Computed values

Compound & Space group & System & Functional & Electron potential energy discontinuity at the fault, positive if higher on the cation-face side [eV] \\
\hline
InAs & P63mc & I2 stacking fault on (0001) & LDA on r²SCAN geometries & -0.011 \\